## ordered WSe0.5Te1.5 (P-3m1, trigonal)
r²SCAN results
remark: doubtful: it includes the strain energy of another functional's geometry
relative energy taking the P3m1 atomic ordering with 7% unlike-species pairs as zero: 1.082 meV/atom